{"compound": "cristobalite-type boron phosphate", "space_group": "I4̄", "system": "N(O) defect", "method": "r2SCAN with HSE06 band edges", "luminescence band width at 300 K for capture of an electron by the defect with charge 0 [eV]": 0.95}
{"compound": "LaInS₃", "space_group": "Pnma", "system": "In(S) defect, 4c position, (x, y, z) = (0.35, 0.25, 0.51)", "method": "r2SCAN with HSE06 band edges", "remark": "further charges may be stable", "emission linewidth at 300 K for hole capture by the +2 charge state [eV]": 0.36}